DFT results

Calculations on a neutral lanthanum interstitial in lanthanum boride (LaB6) (Pm-3m, no. 221) (28-atom cell, La-rich growth conditions) with DFT (PBE) yield a defect formation enthalpy ΔH_f of 10.0 eV.
Calculations on a neutral aluminum-on-arsenic antisite defect (site 1 of 3) in ordered Ga0.125Al0.875As (C2/m, no. 12) (vs. pure elements, 32 atoms/cell) with DFT (PBEsol) yield a defect formation enthalpy ΔH_f of 1.4 eV.
With MACE-MPA-0+D3(BJ) (machine-learned potential), we obtain for a neutral sulfur vacancy defect (next to 3 Mo) in ordered W0.5Mo0.5S2 (P-6m2, no. 187) (+2.25% biaxial (0001) strain, 24-atom supercell, elemental reference states) a defect formation enthalpy ΔH_f of 3.1 eV.
With DFT (PBE), we obtain for a neutral carbon vacancy defect (site 2 of 2) in epsilon-W2C (27-atom cell, W-rich growth conditions) a defect formation enthalpy ΔH_f of 0.1 eV.
Calculations on a neutral chromium vacancy defect in zinc chromium oxide (ZnCr2O4) (I41/amd, no. 141) (vs. pure elements, 28 atoms/cell) with r2SCAN meta-GGA (remark: doubtful) yield a defect formation enthalpy ΔH_f of 6.5 eV.
Calculations on a neutral sodium vacancy defect in NaSr2O6Cl (Fm-3m, no. 225) (vs. pure elements, 40 atoms/cell) with DFT (PBEsol) yield a defect formation enthalpy ΔH_f of 2.8 eV.
Calculations on a neutral S vacancy (site 2 of 3) in Na6S5O (P31m) (36-atom cell, from the pure elements) with PET-OMat-S (machine-learned potential) yield a defect formation enthalpy ΔH_f of 0.6 eV.
Calculations on a neutral zinc vacancy defect (site 1 of 3) in magnesium cadmium zinc telluride (Mg2CdZn3Te6) (P3m1, no. 156) (vs. pure elements, 36 atoms/cell) with revPBE (remark: doubtful: it includes the strain energy of another functional's geometry) yield a defect formation enthalpy ΔH_f of 2.1 eV.
Calculations on a neutral oxygen vacancy defect (next to 1 Ga and 2 Sc) in gallium scandium oxide (GaScO3) (Cm, no. 8) (vs. pure elements, 30 atoms/cell) with DFT (PBE) yield a defect formation enthalpy ΔH_f of 5.2 eV.
With PBE+D3(BJ), we obtain for a neutral sulfur interstitial in Ga4TeSe2S (P3m1, no. 156) (vs. pure elements, 32 atoms/cell) (remark: doubtful) a defect formation enthalpy ΔH_f of 0.6 eV.
With DFT (PBE), we obtain for a neutral nitrogen-on-carbon antisite defect in NbMoCN (P3m1, no. 156) (vs. pure elements, 36 atoms/cell) a defect formation enthalpy ΔH_f of -0.7 eV.
Calculations on neutral hydrogen at an interstitial site in MgHgSeTe (R3m, no. 160) (vs. pure elements, 28 atoms/cell) with DFT (PBEsol) (remark: doubtful) yield a defect formation enthalpy ΔH_f of 1.3 eV.
Calculations on a neutral bromine vacancy defect in Hg3Te2Br2 (I213, no. 199) (vs. pure elements, 28 atoms/cell) with PET-MAD-S 1.6 (machine-learned potential) yield a defect formation enthalpy ΔH_f of 1.4 eV.
With vdW-DF-C09, we obtain for a neutral tungsten vacancy defect in TaWS2Se2 (P3m1, no. 156) (vs. pure elements, 24 atoms/cell) (remark: doubtful: it includes the strain energy of another functional's geometry) a defect formation enthalpy ΔH_f of 5.0 eV.
With PET-MAD-S 1.6 (machine-learned potential), we obtain for a neutral nitrogen interstitial in ordered Zr0.5Ti0.5N (R-3m, no. 166) (vs. pure elements, 28 atoms/cell) a defect formation enthalpy ΔH_f of 3.8 eV.
With r2SCAN meta-GGA, we obtain for a neutral selenium interstitial in Cd2Zn2S3Se (Pm, no. 6) (vs. pure elements, 32 atoms/cell) a defect formation enthalpy ΔH_f of 1.7 eV.